HISS+SOC run on Pb4SnSe5 (space group C2/m, no. 12) (remark: doubtful: the gap is so narrow that the bands may be crossed or inverted) finished: calculated bandgap energy = 0.14 eV
HSE06 run on Ag2CdGeSe2Te2 (space group P1, no. 1) finished: calculated bandgap energy = 0.76 eV
PBEsol run on ULa2O6 (space group P-3m1) finished: calculated bandgap energy = 1.85 eV
HSE06 run on LaIrRhSnP (space group P4/nmm), (100) surface, 4.1 Å film finished: calculated bandgap energy = 0.00 eV
PBEsol run on Rb2NiS2 (space group Immm), (010) surface, 10.7 Å film finished: calculated bandgap energy = 0.00 eV
HSE06 run on RbZnI3 (space group C2/m, no. 12), (001) surface, t_film = 5.8 Å finished: calculated bandgap energy = 4.76 eV
vdW-DF-cx run on NaBGeO4 (space group I-4), (100) surface, 12.1 Å film finished: calculated bandgap energy = 2.24 eV
PBEsol run on Pt9Ag2Au4 (space group P-1) finished: calculated bandgap energy = 0.00 eV
PBEsol run on Sr2Ca6Ir (space group Fm-3m, no. 225), (111) surface, t_film = 13.0 Å finished: calculated bandgap energy = 0.00 eV
HSE06 run on KScSe2 (space group R3m), (11-20) surface, 13.8 Å film finished: calculated bandgap energy = 2.43 eV
HSE06 run on Y5CuGa4 (space group P4/mmm, no. 123), (101) surface, t_film = 13.7 Å finished: calculated bandgap energy = 0.00 eV
optB88-vdW run on Zr2TiS4Se2 (space group Cm, no. 8), free-standing 2D crystal, 2-layer finished: calculated bandgap energy = 0.46 eV
r²SCAN run on CaMgSb2, (100) surface slab, thickness ≈ 9 Å, indexed as {100} in the underlying tetragonal cell, Li substituted for the outermost Mg finished: calculated bandgap energy = 0.00 eV
MS-PBEl run on WCr, (001) surface slab, ~12 Å thick, outermost W replaced by Mo finished: calculated bandgap energy = 0.00 eV
HSE06 run on Ti2Ni2Al (space group P4/mbm), (101) surface, 9.6 Å film finished: calculated bandgap energy = 0.00 eV
HSE06 run on YCoGe2 (space group Cmcm, no. 63), (001) surface, t_film = 8.2 Å finished: calculated bandgap energy = 0.00 eV
HSE03 run on V3Ru (space group Cmcm, no. 63), (001) surface, t_film = 10.4 Å finished: calculated bandgap energy = 0.00 eV
PBEsol+DMFT run on Co2AgCu (space group R-3m) finished: calculated bandgap energy = 0.00 eV
r²SCAN run on CaSb (space group P63/mmc, no. 194), (10-10) surface, t_film = 4.1 Å finished: calculated bandgap energy = 0.00 eV
HSE06 run on TaPd3 (space group Pmmn, no. 59), (001) surface, t_film = 9.7 Å finished: calculated bandgap energy = 0.00 eV
HISS+SOC run on LaYAgZn (space group P4mm, no. 99), (110) surface, t_film = 5.1 Å finished: calculated bandgap energy = 0.00 eV
BEEF-vdW run on BaZrF6 (space group Cmme), (110) surface, 9.5 Å film finished: calculated bandgap energy = 6.42 eV
MS1 run on HfSTe (space group P2/m) finished: calculated bandgap energy = 0.00 eV
HSE06 run on Rh2Ni3, (0001) film, about 10 Å thick ({111} on the underlying cubic axes), with Co for the outermost Ni finished: calculated bandgap energy = 0.00 eV
TASK run on LaAuSn (space group F-43m) (remark: doubtful: the gap is so narrow that the bands may be crossed or inverted) finished: calculated bandgap energy = 0.13 eV
HSE06 run on Ag4Zn5 (space group I4/mmm, no. 139) finished: calculated bandgap energy = 0.00 eV
PBEsol run on AlB3P2As2 (space group P3m1, no. 156), (11-20) surface, t_film = 6.7 Å finished: calculated bandgap energy = 0.72 eV
HSE06 run on Sc2Ni3Si (space group P63/mmc, no. 194), (10-10) surface, t_film = 12.8 Å finished: calculated bandgap energy = 0.00 eV
PBEsol+DMFT run on MgY3Ir2RhZn2 (space group Amm2, no. 38), (010) surface, t_film = 6.2 Å finished: calculated bandgap energy = 0.00 eV
HSE03 run on PrRuGe (space group P4/nmm) finished: calculated bandgap energy = 0.00 eV
r²SCAN run on Ba2ScO4 (space group I4/mmm, no. 139), (100) surface, t_film = 4.1 Å finished: calculated bandgap energy = 0.00 eV
HSE12s run on BaPtGa (space group P4/nmm, no. 129) finished: calculated bandgap energy = 0.00 eV